LiBC4N4 (P-43m): calculated and measured properties

### Lattice constant a
| source | value | notes |
|---|---|---|
| r2SCAN | 5.49 Å | calculated |
| PBEsol | 5.498 Å | calculated |
| measured | 5.481 Å | cubic |
| measured | 5.476 Å | cubic |

### Density
| source | value | notes |
|---|---|---|
| PBEsol | 1.218 g/cm³ | calculated |
| HSE06 | 1.21 g/cm³ | calculated |
| r2SCAN+rVV10 | 1.24 g/cm³ | calculated |
| PBE | 1.19 g/cm³ | calculated |
| r2SCAN | 1.22 g/cm³ | calculated |
| measured | 1.228 g/cm³ | cubic, calculated from X-ray cell |